Simulation summary

AM05 gives ScTa (#123) a volume of 19.5 Å³/atom.
Stillinger-Weber (force field) gives ordered Cd0.5Hg0.5Se0.5Te0.5 (#25) a volume of 30.8 Å³/atom.